Simulation summary

DFT-r2SCAN run on Al2Co2Y5 (space group Pbam, #55) finished: calculated band gap = 0.00 eV
DFT-r2SCAN run on AgPdSbO4 (space group Imma) finished: calculated least direct gap = 0.43 eV, calculated band gap with spin-orbit coupling = 0.42 eV
DFT-r2SCAN run on KNbSiO5 (space group C2/c) finished: electron mass (at 4° from c) = 0.55 m_e, electron mass (at 4° from the normal to the bc plane) = 4.7 m_e, electron mass (along b) = 11 m_e
DFT-r2SCAN run on Ni2TaZr3 (space group Fmm2, #42) finished: states at the Fermi level = 0.81 per eV per atom
DFT-r2SCAN run on CoFeTaSc (space group F-43m, #216) finished: nearest neighbours (Sc–Co) = 2.67 Å, nearest neighbours (Sc–Fe) = 2.67 Å, nearest neighbours (Ta–Fe) = 2.67 Å
DFT-r2SCAN run on Zn2Au2Ba3 (space group Immm, #71) finished: resistivity times mean free path along worst axis = 31.2 ×10⁻¹⁶ Ω m²
DFT-r2SCAN run on In5Rh2Sc4 (space group P2/m, #10) finished: elastic constant (C44) = 46.9 GPa, elastic constant (C55) = 34.4 GPa, elastic constant (C66) = 45.8 GPa, elastic constant (C15) = -13.4 GPa, elastic constant (C25) = 6.3 GPa, elastic constant (C35) = 2.9 GPa
r²SCAN+rVV10 run on La2SbTe (space group P4/mmm, #123) finished: bulk modulus = 60 GPa